According to r2SCAN+SOC, MoFe4Ni15 (P4/mmm) has a magnetocrystalline anisotropy coefficient of -0.21 MJ/m³ and an anisotropy energy E_ani of -0.020 meV per magnetic atom.